Crystal & Symmetry & Case & Method & Remark & Result \\
\hline
Ta-Fe-Co-Pt compound Ta2FeCoPt4 & Cmmm, #65 & - & LDA & doubtful: it includes the strain energy of another functional's geometry & formation energy -0.55 eV per atom \\
NbOIBr2 & C2, #5 & - & HSE06+D3(BJ) & - & formation energy -1.52 eV per atom \\
Ag2VPO6 & C2/m, #12 & - & r2SCAN & without LO-TO splitting & highest zone-center phonon frequency 1064 cm⁻¹ \\
AgCuSb & F-43m & -3% biaxial strain in the (001) plane & r2SCAN & doubtful & energy relative to the unstrained cell 9.369 meV/atom \\
Li2YSbSe4 & P2/m, #10 & - & r2SCAN & - & mean distance from Se to its 6 nearest neighbours 2.855 Å \\
Ni-Au-Al compound NiAu3Al8 & Pm-3m, #221 & - & LDA & - & formation energy -0.51 eV per atom \\
Ti-Pb compound Ti3Pb & P6_3/mmc, #194 & - & r2SCAN+rVV10 & - & density of states within about 0.2 eV of the Fermi level 1.088 states/eV per atom \\
magnesium germanium nitride & R-3m, #166 & - & PET-OMAD-S (machine-learned potential) & - & shear modulus (Hill average) 152.9 GPa; Young's modulus (Hill average) 362.7 GPa; elastic constant C11 459.7 GPa; elastic constant C12 115.7 GPa; elastic constant C13 36.03 GPa; elastic constant C33 444.9 GPa \\